Compound	Space group	System	Theory	Remark	Result
GeSi4C	P3m1	(11-20) surface, 7.2 Å film	PET-OMAD-S (machine-learned potential)	-	specific surface energy 0.94 J m-2
HfCoNiSi2	I-4m2	-	PBE	doubtful: it includes the strain energy of another functional's geometry	E<sub>form</sub> -0.73 eV atom⁻¹